Simulation summary

With GGA-PBE, we obtain for Ag substituting for Au in Au (space group Im-3m) (1 in 32) (remark: doubtful) a substitutional energy of -0.1 eV. Calculations on the In_Ge defect in ordered Si0.875Ge0.125 (space group Cm) (1 of 4 replaced) with PET-OMat-S (machine-learned potential) yield a substitutional energy of 1.3 eV. Calculations on the Pb_Sr defect in Sr2ZrSnO6 (space group I4/m) (1 of 6 replaced) with GGA-PBEsol yield a substitutional energy of 4.2 eV. Calculations on the S_N defect in willemite-II Si3N4 (space group I-43d) (1 of 16 replaced) with DFT-LDA (remark: doubtful: it includes the strain energy of another functional's geometry) yield a substitutional energy of 5.2 eV.